Calculated properties

compound, space group, functional, density of states within about 0.2 eV of the Fermi energy [states/eV per atom]
hexagonal barium copper sulfide (Ba2CuS3), "P-6, No. 174", SCAN, 1.024